Calculated properties

Task: estimate the PBEsol result for a (111) film of Ti3Ga (about 9 Å thick, with Au for the outermost Ga).
Answer: electron work function 4.37 eV

Q: What does r2SCAN+SOC give for the (100) surface of YbCu2Si2 [I4/mmm] (7.8 Å film)?
A: The electron work function is 4.16 eV.

Task: estimate the PBEsol result for a (110) slab of NiSe2 [I41/amd, tetragonal] (9.7 Å thick film).
Answer: electron work function 4.89 eV

Q: What does LDA give for a (100) slab of Ni3Sb [I4/mmm, tetragonal] (9.2 Å thick film)?
A: The electron work function is 4.78 eV.

Task: estimate the r²SCAN result for a (11-20) slab of Al2CaPd4Y [P-6m2, hexagonal] (8.6 Å thick film).
Answer: electron work function 3.77 eV

Task: estimate the PBEsol result for a thin (110)-oriented layer of NbPd2 (around 9 Å in thickness).
Answer: electron work function 4.81 eV

Task: estimate the HSEsol+SOC result for a (101) slab of PdTl2 [I4/mcm, tetragonal] (8.7 Å thick film).
Answer: electron work function 4.07 eV

Task: estimate the HSE06 result for a (11-20) slab of CoIrNi2Sc4 [R-3m, rhombohedral] (8.9 Å thick film).
Answer: electron work function 3.77 eV